Computed values

We ran hybrid DFT (HSE06) on the (110) surface of Bi2GeO5 (Cmc21) (ending in O over Bi and Ge, from the bulk band edges) and found that its electron affinity (EA) is 2.6 eV.